r2SCAN meta-GGA predicts that SrPt5P2 in Immm has a field gradient Vzz (Sr) of 4.14 ×10²¹ V/m², a field gradient's asymmetry (Sr) of 0.16, a quadrupole coupling size (Sr) of 30.5 MHz, a highest NQR line (Sr) of 5.08 MHz, a field gradient Vzz (P) of 5.91 ×10²¹ V/m² and a field gradient's asymmetry (P) of 0.29.